Calculations on the reaction C7H5O2* + H* → PhCOOH at a full inhibitor layer of benzoic acid (bound by PhCOOH + OH* → C7H5O2* + H2O; 5.0 per nm²) on a-HfO2 slab with 6.7 surface OH per nm² (1.19 nm² supercell) with r2SCAN+rVV10 (remark: this method missed its lab check on layers' densities and losses; one patch of a glass that a learned potential made) yield a ΔE‡ of 0.89 eV, an E_rxn, adsorbed final state of 0.66 eV, a ΔE_rxn (separated products) of 1.83 eV and a desorption energy of the gaseous by-product of 1.17 eV.